{"formula": "initially bare Cu(110), then modified (added Cl: 8.4 per nm²)", "case": "recoil ejection of Cl from the surface, kick along the outward normal to the Cl atom, which has 3 Cl-Cu bonds to the surface and lies 0.41 Å below the highest atom, 0.72 nm² cell at 0 K", "xc": "r²SCAN", "mean length of its Cl-Cu bonds to the surface before the kick [Å]": 2.48, "pre-kick Bader charge of the kicked Cl [e]": -0.51, "mean Bader charge ⟨q_Cu⟩ of its bonding partners before the recoil [e]": 0.22}